BaMg$_2$P$_2$ (space group P$\bar{3}$m1, trigonal); r2SCAN meta-GGA; density: 3.28 g/cm³; energy above competing phases: -116 meV/atom; cohesive energy: 3.58 eV/atom
VWB (space group Pnma, orthorhombic); r2SCAN meta-GGA; magnetic moment: 0.00 μB/atom
Ta2NbO8 (space group P-1); HSE06 hybrid DFT; calculated least direct gap: 3.80 eV
In$_2$B (space group C2/m, monoclinic); r2SCAN meta-GGA; volume: 20.8 Å³/atom
SiTeI$_2$ (space group Pna2$_1$, orthorhombic); r2SCAN meta-GGA; bulk modulus: 5 GPa
R-MnO$_2$; r2SCAN meta-GGA; density: 4.88 g/cm³; energy above competing phases: 10 meV/atom; cohesive energy: 4.97 eV/atom [expt.: density = 4.83 g/cm³ (ramsdellite, measured specific gravity); MnO2 (phase not stated): cohesive energy = 1299.1 kJ/mol (298.15 K, atomisation enthalpy at 298 K)]
Bi$_2$NiO$_5$ (space group P2$_1$/c, monoclinic); r2SCAN+U+rVV10; magnetic moment: 0.00 μB/atom
Ba2Ir2S5 (space group P3); r2SCAN meta-GGA; density: 6.08 g/cm³; energy above competing phases: 139 meV/atom; cohesive energy: 4.91 eV/atom; states at Fermi level: 0.16 per eV per atom